Formula  Functional  Remark  log10 of the upper-bound first-order rate constant (s⁻¹) in the high-pressure limit at 200 °C  log10 of the upper-bound first-order rate constant (s⁻¹) in the high-pressure limit at 300 °C  log10 of the upper-bound first-order rate constant (s⁻¹) in the high-pressure limit at 400 °C
gas-phase reaction Ta(NtBu)Et3 → Ta(NtBu)Et2 + Et  a collision-limit estimate on ωB97M-V//PBE0-D3(BJ)  not checked against measurements  -15.0  -9.0  -4.7
gas-phase reaction Hf(MeCp)Et3 → Hf(MeCp)Et2 + Et  a collision-limit estimate on ωB97M(2)//PBE0-D3(BJ)  not checked against measurements  -14.2  -8.2  -4.1
gas-phase reaction PH2 → PH + H  a collision-limit estimate on CCSD(T)//PBE0-D3(BJ)  not checked against measurements  -19.3  -13.2  -8.9
gas-phase reaction MoCpEt(CO)3 → MoCp(CO)3 + Et  a collision-limit estimate on ωB97M(2)//PBE0-D3(BJ)  not checked against measurements  -0.4  3.2  5.7